DFT results

formula	symmetry	functional	calculated band gap [eV]
ordered Si0.5Ge0.5O2	P21	PBE0@PBE	7.24